We ran r2SCAN+rVV10 on the reaction RuEt(CO)2* + H2 → RuH(CO)2* + C2H6 on hydroxylated monoclinic ZrO2(-111), with 4.5 bridging OH per nm², carrying the product of O-H* + RuCpEt(CO)2 → O-RuEt(CO)2* + CpH (1.33 nm² of surface per supercell) (remark: the reference surface relaxed to a lower form) and found that its length of the new Ru-H bond in the product is 1.58 Å.
When the reaction Ru(CO)3(dmbd·H)* + H2 → RuH(CO)3* + dmbd·H2 on amorphous WO3 with 4.1 OH per nm² (a model of tungsten's native oxide), carrying the product of O-H* + Ru(dmbd)(CO)3 → O-Ru(CO)3(dmbd·H)* (1.46 nm² cell) is calculated with r2SCAN+rVV10 (remark: one patch of a glass that a learned potential made), the length of the new Ru-H bond in the product is 1.62 Å.